Computed values

At the transition-state theory on r²SCAN+rVV10 level, the reaction [C2H5S]* + HfCl4 → Cl* + [C2H5S]HfCl3* at a full inhibitor layer of ethanethiol (bound by EtSH → C2H5S* + ½ H2; 6.1 per nm²), less one molecule per cell, on pristine W(110) (surface cell area 1.48 nm², p = 10 Pa) (remark: not checked against measurements; from a constrained structure, not a true saddle; the top may be a constrained point on the way into the layer; with estimated vibrations) shows a log10 of the forward prefactor in s⁻¹ at 250 °C, with the adsorbed state as the initial state of 12.1 and a common logarithm of the forward reaction rate coefficient (per second, from the adsorbed state) at 250 °C of 7.9.

At the harmonic transition-state theory on optB88-vdW//rev-vdW-DF2 level, the reaction AlH2(Cp)* → AlH2* + (Cp)* on Al/Ir-terminated IrAl(110) (remark: the same calculation in rev-vdW-DF2 missed its lab check on barriers; a bond is so stretched that an adsorbate may be little more than its pieces; the barrier may be far too high, as the path may not begin at the reactant's lowest pose) shows a log10 of the forward rate coefficient in s⁻¹ at 200 °C of -3.1, a log10 of the forward rate coefficient in s⁻¹ at 300 °C of -0.4, a log10 of the forward rate coefficient in s⁻¹ at 400 °C of 1.6 and a log10 of the reverse rate coefficient in s⁻¹ per surface site at 300 °C, for unit coverages of the reacting species of -0.2.

According to r²SCAN+rVV10, the reaction [C4H9S]* + Hf(NEtMe)4 → NEtMe* + [C4H9S]Hf(NEtMe)3* (Hf(NEtMe)4 = tetrakis(ethylmethylamido)hafnium) at a full inhibitor layer of butanethiol (bound by BuSH → C4H9S* + ½ H2; 6.1 per nm²), less one molecule per cell, on bare Cu(111) (1.48 nm² cell) (remark: a surface atom is drawn up, over an unknown barrier; an inhibitor lifts off the surface, over an unknown barrier; an unconfirmed saddle) has a transition-state Hf–S distance (reacting atoms) of 2.75 angstrom, a transition-state Hf–N distance (reacting atoms) of 3.02 angstrom, a transition-state N–Cu distance (reacting atoms) of 1.83 angstrom and a transition-state S–Cu distance (reacting atoms) of 2.12 angstrom.

At the rev-vdW-DF2 level, Cl/arsenene (adatom on a free-standing β-phase monolayer) (remark: not checked against measurements) shows a binding energy of the free neutral atom to the sheet (positive if bound) of 1.74 eV.

At the transition-state theory on RPBE level, a single Ir adatom at a close-packed step of fcc Co(100) (remark: the same calculation in r2SCAN+rVV10 missed its lab check on barriers; the adatom is metastable, as it's lower once it enters or rearranges the surface) shows a hop frequency per pathway along the bottom of the step at 25 °C of 860000 s⁻¹, a hop frequency per pathway along the bottom of the step at 100 °C of 1.7e+07 s⁻¹, a hop frequency per pathway along the bottom of the step at 250 °C of 5.2e+08 s⁻¹ and a hop frequency per pathway along the bottom of the step at 400 °C of 3.5e+09 s⁻¹.

At the LC-ωPBE-D3(BJ)/SMD//B3LYP-D4 with no outer waters level, the aqueous conversion of [Ca(HO2)(H2O)6]⁺ (distorted dodecahedral, singlet, ligand bound by 1 O and 1 OH, protonated at coordinated O) to [Ca(HO2)(H2O)5]⁺ (pentagonal bipyramidal, singlet, ligand bound by 1 O and 1 OH, protonated at coordinated O) (balanced by liquid water; ligand, in any protonation state: peroxide) (remark: not checked against measurements) shows a standard Gibbs energy change at 25 °C of -10.8 kJ mol⁻¹.

At the scalar-relativistic r²SCAN level, the Zn–Bi pair (neutral atoms, isolated) (zero of energy at infinitely separated atoms, lowest electronic state obtained) (remark: not checked against measurements) shows a V(r = 0.8 Å) of 546.2 eV, a V(r = 0.9 Å) of 337.4 eV and a V(r = 1 Å) of 210.1 eV.

According to B2GP-PLYP-D3(BJ)//ωB97X-D3(BJ), the gas-phase dissociative ionization e⁻ + Al(NEtMe)3 → Al(NEtMe)2 + NEtMe⁺ (rearranged) + 2 e⁻ (remark: not checked against measurements) has a thermochemical reaction threshold ΔE(0 K) of 9.10 eV.

At the optB88-vdW//r²SCAN+rVV10 level, the reaction HfCp(OMe)3 → Hf(C5H5)(OMe)2* + OMe* (HfCp(OMe)3 = (cyclopentadienyl)trimethoxohafnium) on amorphous Ta2O5 with 4.7 OH per nm² (1.27 nm² cell) (remark: r2SCAN+rVV10 missed its lab check on barriers; crowded by its periodic images; includes a rearrangement of the surface; one patch of a glass that a learned potential made; the saddle may be that of another motion; the slab has a lower form) shows a surface reaction barrier starting from the adsorbed state of 0.46 eV.

According to BEEF-vdW on rev-vdW-DF2 geometries, an ordered monolayer of the alkene C14H25F3 (Si-H* + R-CH=CH2 → Si-CH2CH2R*, R = 12,12,12-trifluorododecyl) on H-passivated Si(111) surface with one H per top-layer Si (remark: this kind of calculation missed its lab check) has a surface coverage giving the lowest energy per molecule, out of 3.13 and 3.91 of 3.13 molecules/nm².

At the vdW-DF2 level, tricarbonyl(1,3-cyclohexadiene)ruthenium adsorbed on TiN(111), with a full layer of O in the places of the next N, and H on one O in three (1.08 intact molecules per nm²) (remark: not checked against measurements; an idealized termination) shows an E_ads (negative for stable adsorption) of -0.72 eV.

According to r²SCAN + dilute-defect thermodynamics with r²SCAN vibrations, the Vac_{Al} defect in Ru2Al3 (space group I4/mmm, No. 139) (Wyckoff multiplicity 4, site symmetry 4mm) (remark: this method missed its lab check on diffusion in compounds; uses lower magnetic states in which it wasn't relaxed) has a log10 of the equilibrium defect site fraction (per lattice site) at 400 °C, on-stoichiometry of -16.7, a lg c_d at thermal equilibrium, 400 °C, +0.2 at.% Al off stoichiometry, c_d per lattice site of -21.4 and a lg c_d at thermal equilibrium, 400 °C, +0.2 at.% Ru off stoichiometry, c_d per lattice site of -12.1.

According to ωB97M-V//ωB97X-D3(BJ), gaseous ScCl3(PH3) (name: trichloro(phosphine)scandium) (remark: not checked against measurements) has a vertical IE of 11.08 eV, an adiabatic ionization potential of 10.02 eV, an EA (vertical) of 0.46 eV, an adiabatic EA of 1.17 eV and a VDE (anion) of 1.68 eV.

At the HSE06 on r²SCAN geometries level, indium gallium oxide (amorphous, 3 In per 1 Ga) (pristine structure) (remark: such values missed their lab check; a learned potential made the glass) shows a mean size of the quadrupole coupling C_Q of ⁷¹Ga (highest of 4 quenched samples) of 18.2 MHz and a scatter (1σ) of the mean size of the quadrupole coupling C_Q of ⁷¹Ga (over 4 quenched samples) of 1.2 MHz.

At the PBEsol on rescaled r²SCAN geometries level, an isolated 0.23 nm thick (111) slab of Al (aluminum) (space group Fm-3m, No. 225) (1-atomic-layer slab) shows a density of states at the Fermi level of 0.623 states/(eV atom).

At the rev-vdW-DF2 level, Sn_Si in CoSi(100) (Co/Si-terminated, site depth 0.6 Å) (off-site relaxation of Sn) (remark: this method missed its lab check on pure metals) shows a segregation energy relative to the equivalent site 4.4 Å below the surface (negative if this site is favored) of -1.53 eV.

According to PBEsol + dilute-defect thermodynamics with r²SCAN vibrations, the Al_{Cu} defect in CuAl (space group C2/m, No. 12) (multiplicity 2, point group 2/m at the site, lattice parameter β of 125 degrees) (remark: not checked against measurements) has a log10 of the equilibrium defect site fraction (per lattice site) at 400 °C, on-stoichiometry of -4.4, a lg c_d at thermal equilibrium, 400 °C, +0.2 at.% Al off stoichiometry, c_d per lattice site of -3.2 and a lg c_d at thermal equilibrium, 400 °C, +0.2 at.% Cu off stoichiometry, c_d per lattice site of -5.3.

At the r²SCAN-D4//ωB97X-D3(BJ) level, gaseous C2F3⁺ (triplet, cation of: trifluorovinyl radical) (remark: a ground state's spin is unsure) shows an electronic energy difference (singlet minus triplet) of 0.42 eV.

According to DFT-r2SCAN, an O atom (bonded to 3 In and 1 Zn; 2.37 Å from the defect) at interstitial H (charge +1; as a hydroxyl; nearest metals In at 2.4 Å, In at 2.5 Å, In at 2.6 Å, In at 2.8 Å and In at 3.3 Å) in amorphous In-Zn oxide (In:Zn = 5:1) (remark: not checked against measurements; a learned potential made the glass; without the cell's charged background, about 0.2 eV higher per unit of positive charge; with the core hole its sign may differ) has an O 1s XPS binding energy shift (initial-state approximation) referenced to the mean of all O sites in the defect-free film of 0.21 eV and an initial-state contribution to the O 1s binding energy shift, referenced to the same atom with no defect present of 0.06 eV.

At the RPBE//r²SCAN+rVV10 level, the etch reaction HfF4(s) + CO(g) → HfF4(CO)(g) of bulk crystalline HfF4 (space group C2/c) (remark: only r2SCAN+rVV10 has a lab check's verdict) shows an energy change of the overall reaction per etched atom of 0.37 eV.

According to PBE0-D3(BJ)//ωB97X-D3(BJ), the gas-phase addition WOF4 + SiH4 → WH(SiH3O)F4 (remark: not checked against measurements) has a ΔH of reaction at 298 K of 14.3 kJ mol⁻¹.

According to a collision-limit estimate on PBE0-D3(BJ), the gas-phase reaction SiH3(NiPr2) → SiH2(NiPr2) + H (remark: not checked against measurements) has a common logarithm of an upper bound on the high-pressure-limit rate constant in s⁻¹ at 200 °C of -22.0, a common logarithm of an upper bound on the high-pressure-limit rate constant in s⁻¹ at 300 °C of -15.2 and a common logarithm of an upper bound on the high-pressure-limit rate constant in s⁻¹ at 400 °C of -10.4.

At the DFT-r2SCAN level, an In atom (neighbours O at 2.11, 2.14, 2.16, 2.20, 2.22 and 2.40 Å; nearest metal In at 3.16 Å; 2.77 Å from the defect) at interstitial H (charge 0; as H on metal; nearest metals Zn at 1.7 Å, In at 2.7 Å, In at 2.7 Å, In at 2.8 Å and In at 3.0 Å) in non-crystalline In–Ga–Zn oxide with [In]:[Ga]:[Zn] = 4:1:1 (remark: a learned potential made the glass; this form is never the stable one in HSE06) shows a N_s↑ − N_s↓ in the atom's PAW sphere of -0.002 electrons, a p component of the local spin magnetization in the PAW sphere of -0.002 electrons and an atomic d spin population ρ_d within the PAW radius of 0.001 electrons.

At the DFT-HSE06 level, carbon ad-atom on a free-standing single sheet of hexagonal BN (remark: a charge is only barely stable) shows a charge state with the lowest formation energy at midgap E_F of 0.00 e, a maximum stable defect charge q_max of 1 e and a smallest stable q (signed) of -2 e.